Simulation summary

dissociative electron capture by gaseous SOBr to give SO + Br⁻ was studied in ωB97M-V//ωB97X-D3(BJ) (remark: not checked against measurements), where its Eth (thermochemical, 0 K) equals -1.50 eV.